Crystal & Symmetry & System & Functional & Remark & Result \\
\hline
(110) Ba$_{2}$MgSO$_{6}$ surface & Fm$\bar{3}$m & 8.2 Å slab & optB88-vdW & doubtful: it includes the strain energy of another functional's geometry & surface formation energy 1.40 J/m2 \\
La$_{2}$RhIn$_{8}$ & Cmmm & - & HSE06 & - & density of states within about 0.4 eV of the Fermi energy 0.336 states/eV per atom \\
Rb$_{2}$InBiCl$_{6}$ & R3 & - & PET-MAD-S 1.6 (machine-learned potential) & - & enthalpy of formation -1.60 eV/atom \\
FeRh$_{3}$Al$_{2}$ & P4/mmm & Ni substituting for Fe, substituted fraction x = 1/4 & LDA & doubtful: it includes the strain energy of another functional's geometry & substitution energy -0.06 eV \\
Zn2ZrF8 & C2/m & (001) surface, 8.5 Å film & HSE06 & - & calculated bandgap 7.17 eV \\
(100) CaZn$_{2}$Sn$_{2}$ surface & I4/mmm & 9.0 Å slab & OFR2 & - & calculated bandgap 0.00 eV \\
BaPt$_{2}$InSn & P$\bar{1}$ & neutral antisite Sn on the In sublattice, cell size N$_{atoms}$ = 30 & rMS-RPBEl & - & density of states within about 0.4 eV of the Fermi energy 0.527 states/eV per atom \\
(100) PtNi$_{8}$ surface & I4/mmm & 11.2 Å slab & PBEsol & - & vacuum work function 4.66 eV \\